Simulation summary

| crystal | symmetry | method | valence-band separation Ev1 − Ev2 [eV] |
|---|---|---|---|
| Cu2CdSiTe2S2 | Fmm2 | DFT-r2SCAN | 0.13 |
| BaMg2Al2N4 | Cm | DFT-r2SCAN | 0.19 |
| CaMg2ZnF8 | Cmmm | DFT-r2SCAN | 0.00 |
| K2UMoO6(IO3)2 | P21/c | DFT-r2SCAN | 0.00 |